formula; symmetry; case; functional; remark; result
CH₃I/CoSi(100) with mixed Co/Si termination; -; -; rev-vdW-DF2; -; "shortest I–Co bond length between adsorbate and surface 2.55 angstrom; C-H bond length of the adsorbed species 1.09 angstrom; C-I bond length of the adsorbed species 2.17 angstrom"
gaseous Bi(OH)3; -; name: trihydroxobismuth; ωB97X-D3(BJ); -; "zero-point energy E_ZP 1.067 eV; lowest harmonic wavenumber ν̃_min 142 cm^-1; harmonic wavenumber of the highest-frequency mode 3862 cm^-1"
low quartz (silicon(IV) oxide); -; As dopant on an O site, charge -1, atom: Si with 3 O at 1.64 to 1.66 Å and 1 As at 2.19 Å, 2.2 Å from the defect; r2SCAN; -; "ground-state Bader charge of Si 2.81 e; change in Si Bader charge relative to the perfect crystal -0.42 e"
beta-gallium sesquioxide; C2/m, No. 12; F-vacancy pair (F_O–V_O), minimum-energy configuration at every charge state; HSE06; "the pair may not be bound; not checked against measurements"; "min eig(P_ij), elastic dipole tensor, q = +3, E_F − E_VBM = 0 (positive for expansion) 1.1 eV; elastic dipole tensor, middle principal component, q = +3, E_F at VBM, positive if the defect expands the lattice 6.3 eV; largest eigenvalue of the defect force-dipole tensor at charge +3, with the Fermi level at the valence band edge (positive when the defect expands the lattice) 11.8 eV"
dissociative ionization of gaseous Ru(PF₃)₃ to Ru(PF₃)₂⁺ + PF₃ + 2e⁻ by electron impact; -; -; B2GP-PLYP-D3(BJ)//ωB97X-D3(BJ); "not checked against measurements; a ground state's spin is unsure"; thermochemical reaction threshold ΔE(0 K) 9.26 eV
P substituting for Al at the coincidence interface of NiAl(110) with bcc Ta(110); -; substituting on the most open Al site, one solute atom per 0.70 nm², matched at 2:3 surface cells, rotated by 0°, Ta strained by 0.1% and 0.1%; r2SCAN; "not checked against measurements; an idealized interface, with no sites tried inside the Ta"; segregation energy E_seg (zero: solute substituting in bulk NiAl, negative: bound) -0.73 eV
amorphous In-Ga oxide (In:Ga = 3:1); -; "O atom (neighbours In at 2.04 Å (which has 4 O), In at 2.07 Å (5 O), In at 2.07 Å (5 O); 2.55 Å from the defect) at an O vacancy holding one H (charge +1; as H on metal; the missing O was bonded to 2 In and 1 Ga; nearest metals Ga at 1.8 Å, In at 2.6 Å, In at 2.6 Å, Ga at 2.9 Å and In at 3.6 Å)"; r2SCAN; "not checked against measurements; a learned potential made the glass; without the cell's charged background, about 0.2 eV higher per unit of positive charge; with the core hole its sign may differ"; "initial-state oxygen 1s core-electron binding energy minus its mean value in the film without defects 0.09 eV; initial-state O 1s core-level shift (CLS) from the same atom's binding energy in the pristine structure -0.42 eV"
OH-terminated amorphous InGaZnO₄ (6.9 OH nm⁻²); -; "C atom (bonded to 3 H and Zn; one of 2 alike) of intact adsorbed ZnMe2, coverage 0.86 × 10¹⁴ cm⁻²"; PBEsol ΔSCF on r²SCAN+rVV10 geometries; "not checked against measurements; one small patch, and a learned potential made the glass; the surface is metastable, as it has a lower form"; core-level C 1s binding-energy shift (relative to C bonded to 3 H and Zn in gaseous ZnMe2) -1.59 eV
N atom adsorbed on the Si-terminated CoSi₂(111) surface; -; -; r²SCAN+rVV10//rev-vdW-DF2; "the same calculation in rev-vdW-DF2 missed its lab check; the surface itself rearranges"; formation energy relative to NH₃(g) and H₂(g) 1.27 eV
4H-carborundum; -; Sn hopping between interstitial positions, path: the lowest for long-range travel within one plane, charge +2; r2SCAN; "a rival form or path lies close; not checked against measurements"; "ΔV_m (> 0 if the migration barrier rises under compression) 2.3 Å3; biaxial strain sensitivity of the activation energy for migration, (001) plane, tension positive -194 meV/%; lowest (signed) strain coefficient of the migration energy among orientations, under uniaxial tension along [100] -146 meV/%; maximum strain derivative of the migration barrier over orientations, uniaxial stress along [100] (tensile strain positive) 59 meV/%"
non-crystalline In–Ga–Zn oxide with [In]:[Ga]:[Zn] = 2:1:2; -; "Zn atom (neighbours O at 1.93, 1.95 and 1.97 Å; H at 1.71 Å; nearest metal Zn at 2.77 Å; 1.71 Å from the defect) at interstitial H (charge -1; as H on metal; nearest metals Zn at 1.7 Å, Zn at 1.7 Å, In at 2.7 Å, In at 3.2 Å and Zn at 3.4 Å)"; HSE06 ΔSCF on r²SCAN geometries; "not checked against measurements; a learned potential made the glass; usually not the lowest form at this charge; without the cell's charged background, about 0.2 eV higher per unit of positive charge"; Zn 2p binding energy relative to the average for zinc in the defect-free film -0.78 eV
dissociative ionization of gaseous TiCl₃(NH₃) to TiCl₃⁺ + NH₃ + 2e⁻ by electron impact; -; -; PBE0-D3(BJ)//ωB97X-D3(BJ); not checked against measurements; thermochemical reaction threshold ΔE(0 K) 10.25 eV
gas-phase dissociative electron attachment e⁻ + PH2(NEtMe) → PH2 + NEtMe⁻; -; -; CCSD(T)//ωB97X-D3(BJ); not checked against measurements; thermochemical reaction threshold ΔE(0 K) 2.15 eV
baddeleyite-type hafnium(IV) oxide; -; Na dopant on a Hf site, net magnetization 3 μB (q = +2), 2 μB (q = +1); HSE06; "the spin is unsure; the same atoms are lower as another defect; the host also self-traps holes; such barriers missed their lab check, and real ones can be far lower"; classical barrier to hole trapping by the defect in charge state +1, from configuration-coordinate curves 0.14 eV
interstitial F in amorphous In-Zn oxide (In:Zn = 5:1); -; at a site where it rests at charge -1 as a fluoride ion, with F bonded to In at 2.16 Å, In at 2.20 Å, Fermi level at the conduction band minimum, against ½F2; HSE06; "a learned potential made the glass; not checked against measurements; one site in one model"; formation energy in charge state -1 -2.92 eV
rutile tin(IV) oxide; P4₂/mnm, No. 136; Fe dopant on a Sn site, charge +1, spin 3/2, about D2h symmetry, nucleus: Fe with 6 O at 1.90 to 1.93 Å, part of the defect and with the most spin; HSE06; the ground state is unsure; "Voronoi spin population of the atom 3.155 electrons; s-orbital spin population in the atom's PAW sphere 0.020 electrons; atomic p spin population ρ_p (PAW sphere) 0.034 electrons; integrated d spin density inside the atomic PAW sphere 3.083 electrons"
initially bare AlN(10-10), after adsorbing 6.5 F per nm²; -; 0.93 nm² cell; r²SCAN+rVV10; a rebuilt layer, which a real surface needn't reach; "mean QTAIM (Bader) atomic charge in the starting surface, surface Al subsequently bonded to 1 added F 2.47 e; final-state mean Bader charge of surface aluminum bonded to 1 added F 2.52 e; initial mean bond distance to back-bonded N neighbours, intact bonds, for surface Al that takes up 1 added F 1.847 angstrom; final mean length of surviving Al–N back bonds at surface Al coordinated by 1 added F 1.861 angstrom"
TiN(111) covered by a complete O layer continuing the N sublattice, with H on one third of the O atoms; -; "reaction O-[C5H13O2Si]* + HfCl4 → O-HfCl3* + [C5H13O2Si]Cl at a full inhibitor layer of trimethoxy(propyl)silane (bound by Si(nPr)(OMe)3 + H* → SiC5H13O2* + CH4O; 1.8 per nm²), at a gas pressure of 10 Pa, in a 1.62 nm² simulation cell"; transition-state theory on rev-vdW-DF2//r²SCAN+rVV10; "not checked against measurements; from a constrained structure, not a true saddle; with estimated vibrations"; log k (base 10, k in s⁻¹) for the surface reaction from the adsorbed state at 250 °C -27.6
amorphous hydrogenated silicon carbide (a-SiC:H) containing 42 at.% hydrogen (Si₄₀C₄₄H₆₀ model); -; reaction Si-C + H2O → Si-OH + H-C of one molecule with one Si-C bond, at a representative 1.9 Å Si–C bond, with the attacked Si coordinated by 4 C, and the leaving C by 2 H and 2 Si at 106°, 108° and 109° to that bond; r²SCAN on r²SCAN+rVV10 geometries; "not checked against measurements; the glass is a bond-switching model"; reactant complex energy with respect to the isolated molecule and the empty glass -0.07 eV
LiNi₂Si; Fm3̄m, No. 225; -; RPBE; -; lattice constant a 5.597 angstrom
formation of ZrCl₃ and CH₃Cl from ZrCl₄ and CH₃ via gas-phase abstraction; -; -; CCSD(T)//ωB97X-D3(BJ); "the same calculation in ωB97M-V missed its lab check on activation energies; the saddle lies below the separated products; its basis overbinds saddles with such heavy atoms, so the barrier is probably too low"; activation enthalpy ΔH‡ at 298 K for the doublet pathway from isolated reactants 99.4 kJ/mol
In-doped tetragonal (P42/nmc) HfO₂ with In on 6.25% of cation sites and compensating vacancies on 1.56% of O sites; -; -2% biaxial strain relative to the polar phase's (001) plane, lowest-energy orientation for this phase, one Hf₃₀In₂O₆₃ SQS cell; LDA; "not checked against measurements; the tetragonal cell is distorted, and is tetragonal only on average"; "shortest edge length of the pseudo-cubic unit cell 4.888 angstrom; length of the middle pseudocubic axis 5.080 angstrom; longest pseudocubic axis 5.088 angstrom"
non-crystalline In–Ga–Zn oxide with [In]:[Ga]:[Zn] = 2:1:1; -; "O atom (bonded to 1 Ga and 3 Zn; 3.52 Å from the defect) at an O vacancy holding two H (charge 0; as two H on metals; the missing O was bonded to 1 In, 1 Ga and 1 Zn; nearest metals Zn at 1.5 Å, Ga at 2.0 Å, In at 2.2 Å, Ga at 2.8 Å and Zn at 3.7 Å)"; LAK on r²SCAN geometries; "such values missed their lab check; a learned potential made the glass"; ¹⁷O quadrupole coupling constant (C_Q) 3.52 MHz
surface reaction CH₂CO_ads → CHCO_ads + H_ads on single-crystal Ni(111); -; -; harmonic transition-state theory on rev-vdW-DF2; this method missed its lab check on barriers; "log10 of the forward rate coefficient in s⁻¹ at 200 °C 10.0; log10 of the forward rate coefficient in s⁻¹ at 300 °C 10.6; log10 of the forward rate coefficient in s⁻¹ at 400 °C 11.0; log₁₀(k_−1/s⁻¹), reverse step, per site with θ = 1 for each reacting adsorbate, T = 300 °C 6.0; log10 of the reactive sticking probability at 300 °C 0.0"
c-elemental silicon; -; B-In pair (B_Si–In_Si), minimum-energy configuration at every charge state; HSE06; -; "min eig(P_ij), elastic dipole tensor, q = -1, E_F − E_VBM = 0 (positive for expansion) -5.9 eV; elastic dipole tensor, middle principal component, q = -1, E_F at VBM, positive if the defect expands the lattice -1.4 eV; largest eigenvalue of the defect force-dipole tensor at charge -1, with the Fermi level at the valence band edge (positive when the defect expands the lattice) -1.4 eV"
wurtzite Al₀.₆₇Sc₀.₃₃N(0001) film sandwiched between two V(001) electrodes under short-circuit boundary conditions; -; 8 cation planes thick, ordered alloy with zigzag chains of the rarer cation, bcc V strained to fit the film, single domain, at the interface that the polarization points away from; r²SCAN+rVV10; "not checked against measurements; the electrode is strained by up to 5.4%; an interface reacted"; "interlayer spacing between the last cation layer of the film and the first electrode layer 2.32 angstrom; corrugation of the electrode plane nearest the film 0.40 angstrom; electrode Bader charge (half nearest the interface) 7.84 e/nm²; mean Bader charge q_Bader of the film's outermost N -1.97 e; height of the film's outermost N atom relative to its last cation plane 2.23 angstrom"
Pt₅AgP; P4/mmm, No. 123; structure optimized with r2SCAN; r²SCAN + SOC + Boltzmann transport with a constant relaxation time; "the same calculation in r2SCAN missed its lab check on Hall coefficients for a constant mean free path; the lattice has imaginary phonons at 295 K in one or more functionals; the mean Hall coefficient's sign depends on the scattering that is assumed"; "295 K ordinary Hall coeff. (low field, B along a, − for electrons, + for holes) -0.381 ×10⁻¹⁰ m³/C; initial slope dρ_H/dB of the ordinary Hall resistivity at 295 K for B ∥ c (negative if electron-like) -1.56 ×10⁻¹⁰ m³/C; ordinary Hall coefficient R_0 in the weak-field limit at 295 K, averaged over directions (negative for electron-like carriers) -0.774 ×10⁻¹⁰ m³/C"
the gas-phase ion-pair formation e⁻ + Si(O)Me2 → SiMe2⁺ + O⁻ + e⁻; -; -; B2GP-PLYP-D3(BJ)//ωB97X-D3(BJ); not checked against measurements; thermochemical reaction threshold ΔE(0 K) 12.87 eV
Si₀.₅Ge₀.₅(100)-2×1 with one H saturating the dangling bond of each dimer atom; -; etch step (*Ge)2(*GeH)SiH + HF(g) → (*Ge)(*GeH)SiHF + *GeH (HF breaking the Si-Ge back bond), at the silicon atom that originally has one 1.49 Å Si-H bond and 2.38, 2.39 and 2.45 Å Si-Ge bonds, losing the 2.39 Å bond, 1.22 nm² per cell; r²SCAN+rVV10; one random arrangement of the alloy; "Si-F distance at the transition state (a bond that the reaction forms) 1.95 Å; Ge-H distance at the transition state (a bond that the reaction forms) 1.90 Å; scissile F–H bond length in the transition structure 1.08 angstrom; scissile Si–Ge bond length in the transition structure 2.86 angstrom; lower bound on the magnitude of the TS imaginary frequency 515 cm^-1"
H₃PO₄-facilitated splitting of the Si–N linkage of SiH(OH)₂-NHSiH₃ (a molecular model of silicon nitride) by water in aqueous media; -; 3 extra explicit H2O, [etchant] = 1 M, associative pathway; LC-ωPBE-D3(BJ)/SMD//B3LYP-D4; "this method missed its lab check; in ωB97M-V/SMD it lies below a neighboring minimum, so is no barrier from that side"; ΔG‡(TS2, H transfer) measured from the separated reactants at 25 °C 12.4 kJ/mol
non-crystalline In–Ga–Zn oxide with [In]:[Ga]:[Zn] = 5:1:6; -; "Zn atom (bonded to 4 O; 2.29 Å from the defect) at interstitial H (charge -1; as a hydroxyl; nearest metals Zn at 2.3 Å, Zn at 2.4 Å, Zn at 2.8 Å, Zn at 2.8 Å and In at 2.8 Å)"; LAK on r²SCAN geometries; "such values missed their lab check; a learned potential made the glass; it may ionize in a larger cell; metals trap two of the electrons, and in HSE06 such forms are almost never as stable as charge +1; includes a lasting rearrangement of the glass"; ⁶⁷Zn NMR quadrupolar coupling parameter C_Q 31.7 MHz
Ir-rich planar antiphase boundary with habit plane (1 0 0) and shift vector 1/2[1 1̄ 1] in IrAl with the CsCl structure; -; -; PBEsol + SOC + Landauer transport; the same calculation in r2SCAN missed its lab check on pure metals' clean boundaries; "RA product 18.2 fΩ m²; mean electron reflection probability 85.5 %; Landauer G/A 0.04692 ×10¹⁵ S/m²"